r2SCAN molecular dynamics predicts that the recoil ejection of Zn from the surface of initially bare wurtzite ZnO(10-10), then modified (O replaced by 2 F: 0.7 per nm²) (kick along the outward normal to the Zn atom, which has 2 Zn-O and 2 Zn-F bonds to the surface and lies 1.36 Å below the highest atom, 1.34 nm² cell at 0 K, one trajectory after a recoil of 9.324 eV) has a change in potential energy ΔU at t = 10.09 fs of 1.38 eV, a change in potential energy ΔU at t = 22.37 fs of 2.43 eV, a change in potential energy ΔU at t = 37.25 fs of 4.78 eV, a change in potential energy ΔU at t = 54.99 fs of 6.29 eV, a change in potential energy ΔU at t = 72.99 fs of 6.48 eV and a change in potential energy ΔU at t = 96.99 fs of 6.65 eV. r2SCAN molecular dynamics gives the recoil ejection of H from the surface of H/Si(111) (initially one H atop each surface Si) with 1.7 × 10¹⁴ cm⁻² of added HF (outward normal impulse on an outermost hydrogen atom bound to 1 surface silicon atom, recoil energy 4.474 eV, one trajectory in a 1.15 nm² simulation cell at 0 K) a change in potential energy ΔU at t = 1.88 fs of 0.66 eV, a change in potential energy ΔU at t = 4.05 fs of 1.94 eV, a change in potential energy ΔU at t = 6.83 fs of 3.02 eV, a change in potential energy ΔU at t = 10.54 fs of 3.50 eV and a change in potential energy ΔU at t = 16 fs of 3.76 eV. r2SCAN molecular dynamics predicts that the recoil ejection of MgCl from the surface of MgO(100) with 2 Cl substituted for each O at 0.7 per nm², from the bare surface (MgCl (bridging ligands included) given a 15.18 eV kick normal to and out of the surface, 4 Mg-O and 3 Cl-Mg bonds to the surface, Mg lying 2.45 Å below the top atom, 1.41 nm² lateral cell, 0 K, one MD run) has a change in potential energy ΔU at t = 7.74 fs of 0.86 eV, a change in potential energy ΔU at t = 15.67 fs of 2.47 eV, a change in potential energy ΔU at t = 23.95 fs of 4.06 eV, a change in potential energy ΔU at t = 32.64 fs of 5.55 eV, a change in potential energy ΔU at t = 43.32 fs of 7.21 eV and a change in potential energy ΔU at t = 54.63 fs of 8.30 eV. r2SCAN molecular dynamics predicts that the recoil ejection of Si from the surface of bare C54-TiSi2(001) (kick 25° from the outward normal at a random open azimuth to the Si atom, which has 4 Si-Ti and 3 Si-Si bonds to the surface and is outermost, 1.57 nm² cell at 0 K, one trajectory after a recoil of 8.072 eV) has a change in potential energy ΔU at t = 8.53 fs of 0.42 eV, a change in potential energy ΔU at t = 16.09 fs of 0.91 eV, a change in potential energy ΔU at t = 23.94 fs of 1.41 eV, a change in potential energy ΔU at t = 32.19 fs of 2.21 eV, a change in potential energy ΔU at t = 42.73 fs of 3.25 eV and a change in potential energy ΔU at t = 54.36 fs of 3.89 eV. r2SCAN molecular dynamics gives the recoil ejection of Br from the surface of amorphous HfO2 slab, bare before O was replaced by 2 Br at 0.8 per nm² (T = 0 K, cell area A = 1.19 nm², E_recoil = 6.696 eV, outward and ⊥ surface, Br bound to 2 substrate Hf atoms, height −0.40 Å relative to the topmost atom, single trajectory) (remark: the fragment may still share charge with the slab where its flight was stopped; a learned potential made the glass) a change in potential energy ΔU at t = 14.34 fs of 0.63 eV, a change in potential energy ΔU at t = 26.45 fs of 1.42 eV, a change in potential energy ΔU at t = 42.26 fs of 2.30 eV, a change in potential energy ΔU at t = 59.65 fs of 3.01 eV, a change in potential energy ΔU at t = 77.65 fs of 3.57 eV and a change in potential energy ΔU at t = 95.65 fs of 4.00 eV. r2SCAN molecular dynamics predicts that the recoil ejection of O from the surface of bare α-Al2O3(1-102) (kick along the outward normal to the O atom, which has 4 O-Al bonds to the surface and lies 0.92 Å below the highest atom, 1.22 nm² cell at 0 K, one trajectory after a recoil of 13.66 eV) has a change in potential energy ΔU at t = 4.26 fs of 1.18 eV, a change in potential energy ΔU at t = 8.84 fs of 3.36 eV, a change in potential energy ΔU at t = 13.08 fs of 5.08 eV, a change in potential energy ΔU at t = 18.97 fs of 6.87 eV, a change in potential energy ΔU at t = 26 fs of 8.33 eV and a change in potential energy ΔU at t = 32.81 fs of 9.21 eV. r2SCAN molecular dynamics predicts that the recoil ejection of WO from the surface of initially clean W(110) with 3.5 O atoms added per nm² (outward-normal kick to the whole WO group incl. shared ligands, 10 W-W and 2 O-W bonds to the surface, W 1.15 Å below the highest atom, 0.85 nm² cell, 0 K, single trajectory at 11.77 eV recoil) has a change in potential energy ΔU at t = 16.03 fs of 1.47 eV, a change in potential energy ΔU at t = 33.18 fs of 3.33 eV, a change in potential energy ΔU at t = 54.18 fs of 4.99 eV, a change in potential energy ΔU at t = 78.18 fs of 7.07 eV, a change in potential energy ΔU at t = 105.16 fs of 8.20 eV and a change in potential energy ΔU at t = 141.16 fs of 9.74 eV. r2SCAN molecular dynamics predicts that the recoil ejection of O from the surface of initially bare Al(110), then modified (added O: 4.4 per nm²) (kick along the outward normal to the O atom, which has 2 O-Al bonds to the surface and is outermost, 0.90 nm² cell at 0 K, one trajectory after a recoil of 10.63 eV) has a change in potential energy ΔU at t = 62.41 fs of 8.81 eV, a change in potential energy ΔU at t = 79.08 fs of 9.29 eV and a change in potential energy ΔU at t = 100.08 fs of 9.58 eV. r2SCAN molecular dynamics predicts that one impact of a neutral 50 eV Ar atom on bare TiN(100) slab (θ = 0°, impact point 0.1 Å from the topmost atom, N, trajectory 0.10 Å from top-level N and 0.10 Å from Ti lying 2.2 Å beneath the top, T = 0 K, depth measured downward from the host's top atom, negative above it) (remark: one trajectory, not a mean) has a change in potential energy ΔU at t = 232.3 fs of 18.47 eV and a change in potential energy ΔU at t = 522.6 fs of 9.75 eV. r2SCAN molecular dynamics gives one impact of a neutral 50 eV Ar atom on α-quartz SiO2(0001) with 9.7 geminal silanols per nm², after adding 2.8 HF per nm² (incident along the normal, on a line that passes 1.49 Å from H 2.4 Å above the top and 1.65 Å from O 1.6 Å above the top, slab at 0 K, depths below the host's highest atom, negative above it) (remark: the total energy wasn't well conserved; one trajectory, not a mean) a change in potential energy ΔU at t = 27.6 fs of 15.67 eV, a change in potential energy ΔU at t = 29.6 fs of 17.77 eV, a change in potential energy ΔU at t = 47.8 fs of 18.32 eV, a change in potential energy ΔU at t = 94.3 fs of 30.67 eV, a change in potential energy ΔU at t = 175 fs of 24.52 eV and a change in potential energy ΔU at t = 252.1 fs of 21.14 eV. r2SCAN molecular dynamics gives one impact of a neutral 15 eV Ar atom on single WS2 sheet (at normal incidence onto a 0 K slab, trajectory passing 0.49 Å from S at the top and 1.42 Å from W 1.6 Å lower, depths measured from the host's highest atom, positive downward, negative above) (remark: one trajectory, not a mean) a change in potential energy ΔU at t = 578.9 fs of 4.39 eV. r2SCAN molecular dynamics predicts that the recoil ejection of GeH from the surface of Ge(100)-(2×1) with one SH and one H on each dimer, all SH on the same side of the dimer row (individual trajectory after a 7.901 eV surface-normal kick toward the vacuum on GeH as a whole, linked to the slab by 3 Ge–Ge bonds, its Ge located 2.34 Å below the uppermost atom, 1.28 nm² cell at 0 K) has a change in potential energy ΔU at t = 126.38 fs of 5.56 eV, a change in potential energy ΔU at t = 156.99 fs of 5.85 eV, a change in potential energy ΔU at t = 190.96 fs of 6.04 eV and a change in potential energy ΔU at t = 228.43 fs of 5.96 eV. r2SCAN molecular dynamics gives the recoil ejection of MoF from the surface of initially clean Mo(110) with 7.2 F atoms added per nm² (outward normal recoil on the MoF moiety as a whole, bridging ligands shared with neighbours included, surface coordination 10 Mo-Mo/1 Mo-F/2 F-Mo, Mo 1.40 Å down from the highest atom, 0.84 nm² surface cell, 0 K, 9.206 eV, one trajectory) a change in potential energy ΔU at t = 158.82 fs of 7.24 eV, a change in potential energy ΔU at t = 211.13 fs of 7.64 eV and a change in potential energy ΔU at t = 279.78 fs of 7.52 eV. r2SCAN molecular dynamics predicts that the recoil ejection of SiO from the surface of initially bare β-Si3N4(10-10), then modified (2 N replaced by 3 O: 3.0 per nm²) (kick along the outward normal to the group SiO as a whole with ligands that it shared with its neighbours, which has 2 Si-N, 1 Si-O and 1 O-Si bonds to the surface and whose Si lies 0.88 Å below the highest atom, 1.32 nm² cell at 0 K, one trajectory after a recoil of 13.9 eV) has a change in potential energy ΔU at t = 7.15 fs of 2.90 eV, a change in potential energy ΔU at t = 15.75 fs of 6.37 eV, a change in potential energy ΔU at t = 27.02 fs of 8.95 eV, a change in potential energy ΔU at t = 43.82 fs of 9.62 eV, a change in potential energy ΔU at t = 63.62 fs of 10.41 eV and a change in potential energy ΔU at t = 86.82 fs of 9.82 eV. r2SCAN molecular dynamics predicts that the recoil ejection of Cu from the surface of initially clean Cu(110) with 11.2 Cl atoms added per nm² (surface-normal outward recoil, Er = 4.862 eV, Cu with 3 Cu-Cu / 3 Cu-Cl bonds to the surface, 0.84 Å below the topmost atom, lateral cell 0.72 nm², 0 K, one trajectory) has a change in potential energy ΔU at t = 155.77 fs of 3.51 eV, a change in potential energy ΔU at t = 200.43 fs of 3.70 eV and a change in potential energy ΔU at t = 262.94 fs of 3.87 eV. r2SCAN molecular dynamics gives the recoil ejection of Ru from the surface of bare Ru(10-10) slab (one recoil event of 8.388 eV, momentum normal to the surface and toward the vacuum, outermost Ru held to the surface by 8 Ru–Ru bonds, 0.92 nm² cell at 0 K) a change in potential energy ΔU at t = 14.47 fs of 1.04 eV, a change in potential energy ΔU at t = 26.91 fs of 2.22 eV, a change in potential energy ΔU at t = 43.72 fs of 3.68 eV, a change in potential energy ΔU at t = 63.71 fs of 5.07 eV, a change in potential energy ΔU at t = 84.07 fs of 6.14 eV and a change in potential energy ΔU at t = 114.57 fs of 7.02 eV. r2SCAN molecular dynamics predicts that the recoil ejection of O from the surface of amorphous Si2N2O with 1.7 NH2, 3.4 OH and 3.4 NH per nm² (T = 0 K, cell area A = 1.18 nm², E_recoil = 17.06 eV, outward and ⊥ surface, O bound to 2 substrate Si atoms, height −2.79 Å relative to the topmost atom, single trajectory) (remark: a learned potential made the glass) has a change in potential energy ΔU at t = 43.6 fs of 11.60 eV and a change in potential energy ΔU at t = 52.6 fs of 11.79 eV. r2SCAN molecular dynamics gives one impact of a neutral 15 eV Ar atom on monolayer of WSe2 (incident along the normal, aimed at a point 0.1 Å from the highest atom, which is Se, on a line that passes 0.10 Å from Se at the top and 1.81 Å from W 1.7 Å below the top, slab at 0 K, depths below the host's highest atom, negative above it) (remark: one trajectory, not a mean) a change in potential energy ΔU at t = 1.3 fs of -0.01 eV, a change in potential energy ΔU at t = 8.9 fs of 0.07 eV, a change in potential energy ΔU at t = 16.6 fs of 0.89 eV, a change in potential energy ΔU at t = 25 fs of 5.47 eV, a change in potential energy ΔU at t = 31.4 fs of 10.45 eV and a change in potential energy ΔU at t = 49.9 fs of 7.40 eV. r2SCAN molecular dynamics predicts that one impact of a neutral 50 eV Ar atom on pristine (100)-oriented Si0.5Ge0.5 surface with p(2×2)-ordered asymmetric dimers (incident at 30° from the normal, on a line that passes 1.60 Å from Ge 1.5 Å below the top and 0.75 Å from Ge 2.9 Å below the top, slab at 0 K, depths below the host's highest atom, negative above it) (remark: one trajectory, not a mean) has a change in potential energy ΔU at t = 0.8 fs of -0.04 eV, a change in potential energy ΔU at t = 5 fs of 0.00 eV, a change in potential energy ΔU at t = 9.2 fs of 0.22 eV, a change in potential energy ΔU at t = 13.4 fs of 0.94 eV, a change in potential energy ΔU at t = 17.7 fs of 2.89 eV and a change in potential energy ΔU at t = 22 fs of 7.80 eV. r2SCAN molecular dynamics predicts that one impact of a neutral 35 eV Ar atom on free-standing single-layer hexagonal BN (incident along the normal, aimed at a point 0.1 Å from the middle of the widest gap between the top atoms, on a line that passes 1.35 Å from N at the top and 1.38 Å from B at the top, slab at 0 K, depths below the host's highest atom, negative above it) (remark: one trajectory, not a mean) has a change in potential energy ΔU at t = 1 fs of -0.02 eV, a change in potential energy ΔU at t = 6 fs of 0.32 eV, a change in potential energy ΔU at t = 11.1 fs of 2.81 eV, a change in potential energy ΔU at t = 16.6 fs of 11.82 eV, a change in potential energy ΔU at t = 19.2 fs of 16.32 eV and a change in potential energy ΔU at t = 26.3 fs of 19.51 eV.